First-principles data

ZnScGaC2 [P-4m2, No. 115]
functional: SevenNet-0 (machine-learned potential)
remark: without LO-TO splitting
highest-frequency Γ mode without LO–TO splitting: 563 cm^-1